Calculated properties

Q: What does DFT-PBEsol give for TaNb3Pt8 (No. 71)?
A: The ΔEf is -0.7 eV per atom.

Task: estimate the MACE-MPA-0 (machine-learned potential) result for the (110) surface of HfZrBi (I4mm) (10.6 Å film).
Answer: surface energy γ 1.1 J/m²